[HSE06 hybrid DFT] PtPd₄Cu₃ (Pmma, #51), neutral Pd-site vacancy (site 2 of 2), 32-site supercell: average DOS within approximately ±0.4 eV of the Fermi level = 0.487 states/eV per atom
[r2SCAN+D4] CaMgAl (C2/m, #12): average DOS within approximately ±0.4 eV of the Fermi level = 0.530 states/eV per atom
[optB88-vdW] WAlO₄ (Cmmm, #65), Si-for-O substitution (next to 1 Al and 2 W), 25% Si substitution: average DOS within approximately ±0.4 eV of the Fermi level = 0.315 states/eV per atom
[DFT (PBEsol)] Au5Sn (R32), Ga substituting for Au (next to 10 Au and 2 Sn), 20% Ga: average DOS within approximately ±0.4 eV of the Fermi level = 0.303 states/eV per atom
[optB88-vdW] Y₃Rh₉Sn₃Si₂ (P-62m, #189), neutral Rh-site vacancy (12-fold site), 34-site supercell: average DOS within approximately ±0.4 eV of the Fermi level = 0.345 states/eV per atom
[DFT (PBEsol)] Hf4O (Pm-3m): average DOS within approximately ±0.4 eV of the Fermi level = 0.737 states/eV per atom
[HSE06 hybrid DFT] TiRuGe (Pnma, #62): average DOS within approximately ±0.4 eV of the Fermi level = 0.172 states/eV per atom
[DFT-LDA] Ta2NbMoSe8 (Imm2), Br substituting for Se (site 4 of 4), 1 in 16 (remark: doubtful: the cells may differ in a second way, such as a distortion that only some of them made, so their differences needn't come from the stated change): average DOS within approximately ±0.4 eV of the Fermi level = 0.524 states/eV per atom
[MVS] Y8CN3 (R-3m), La substituting for Y (next to 3 N), 1 in 32: average DOS within approximately ±0.4 eV of the Fermi level = 0.579 states/eV per atom
[DFT (PBEsol)] Ti5MoCu2 (I4/mmm), neutral Mo vacancy, 32-atom cell: average DOS within approximately ±0.4 eV of the Fermi level = 1.356 states/eV per atom
[DFT (PBEsol)] Co2Pt3Ni (P4/mmm), Fe substituting for Co (site 1 of 3), 25% Fe: average DOS within approximately ±0.4 eV of the Fermi level = 1.220 states/eV per atom, spin polarisation in the vicinity of the Fermi level = -36.78 %, net spin magnetic moment per cell = 11.61 μ_B, maximum local spin moment = 2.882 μ_B
[mBEEF] Ca3Pd2Ag (P4/mmm): average DOS within approximately ±0.4 eV of the Fermi level = 0.382 states/eV per atom
[r2SCAN meta-GGA] Y₃Si₂ (P4/mbm, #127): average DOS within approximately ±0.4 eV of the Fermi level = 0.762 states/eV per atom
[HSE06 hybrid DFT] Nb₃Ru₄Ga (R-3m, #166), neutral Nb on the Ga site, 32-site supercell: average DOS within approximately ±0.4 eV of the Fermi level = 0.563 states/eV per atom
[GAM] Si₂CGe (Pmc2₁, #26): average DOS within approximately ±0.4 eV of the Fermi level = 0.067 states/eV per atom
[DFT (PBEsol)] Ru2RhCo3Al6 (Pm), neutral Co vacancy (site 1 of 3), 36-atom cell: average DOS within approximately ±0.4 eV of the Fermi level = 0.463 states/eV per atom
[HSE06 hybrid DFT] HfNbN₂ (Pbcm, #57), neutral Nb on the Hf site, 32-site supercell: average DOS within approximately ±0.4 eV of the Fermi level = 0.241 states/eV per atom
[rVV10] Hf₆MnSn₂ (P-62m, #189), neutral Hf-site vacancy (13-fold site), 27-site supercell (remark: doubtful: the average over energy may be far from the value at the Fermi level itself, and can even change the other way): average DOS within approximately ±0.4 eV of the Fermi level = 0.892 states/eV per atom
[r2SCAN+rVV10] Y₅SiSe₅ (P-1, #2), neutral Se self-interstitial, 33-site supercell: average DOS within approximately ±0.4 eV of the Fermi level = 0.253 states/eV per atom
[optB88-vdW] Hf₁₀In₃Sb₃ (P-62m, #189), Zn-for-In substitution, 1/6 substitution: average DOS within approximately ±0.4 eV of the Fermi level = 0.616 states/eV per atom
[r2SCAN meta-GGA] Ru₃GeSi₂ (P4/mmm, #123), neutral Ru on the Si site, 24-site supercell: average DOS within approximately ±0.4 eV of the Fermi level = 0.305 states/eV per atom
[r2SCAN meta-GGA] Zr₄AlN₃ (P6₃/mmc, #194), neutral Al on the N site (site 2 of 2), 48-site supercell: average DOS within approximately ±0.4 eV of the Fermi level = 0.267 states/eV per atom
[r2SCAN-L] ZrCu₇Al₅ (Cm, #8), Cd-for-Al substitution (next to 5 Al, 8 Cu and 1 Zr), 1/10 substitution: average DOS within approximately ±0.4 eV of the Fermi level = 0.310 states/eV per atom
[HSE06 hybrid DFT] MnFe₅Co₆ (Immm, #71): average DOS within approximately ±0.4 eV of the Fermi level = 0.123 states/eV per atom, spin polarisation in the vicinity of the Fermi level = 86.10 %, maximum local spin moment = 3.669 μ_B
[DFT-LDA] CaAg₂TeSe₄ (Imma, #74): average DOS within approximately ±0.4 eV of the Fermi level = 0.443 states/eV per atom
[vdW-DF3-opt1] YFeSi (P4/nmm, #129): average DOS within approximately ±0.4 eV of the Fermi level = 0.933 states/eV per atom
[r2SCAN+SOC] TiMoAl₄ (I-4m2, #119): average DOS within approximately ±0.4 eV of the Fermi level = 0.569 states/eV per atom
[DFT (PBEsol)] MoAl₁₂ (Im-3, #204), neutral Al on the Mo site, 52-site supercell: average DOS within approximately ±0.4 eV of the Fermi level = 0.316 states/eV per atom
[EV93] Mg2ScCu (P4mm): average DOS within approximately ±0.4 eV of the Fermi level = 0.621 states/eV per atom
[DFT (PBEsol)] TiWPt₂Si₄ (P4/mmm, #123), Nb-for-Ti substitution, 1/4 substitution: average DOS within approximately ±0.4 eV of the Fermi level = 0.493 states/eV per atom
[vdW-DF-C09] NiAu3 (P4/mmm): average DOS within approximately ±0.4 eV of the Fermi level = 0.946 states/eV per atom
[DFT (PBEsol)] CoCu₅Al₄ (C2/m, #12), neutral Cu-site vacancy (next to 6 Al and 4 Cu), 30-site supercell: average DOS within approximately ±0.4 eV of the Fermi level = 0.530 states/eV per atom, spin polarisation in the vicinity of the Fermi level = -16.57 %, net spin magnetic moment per cell = 1.895 μ_B, maximum local spin moment = 0.622 μ_B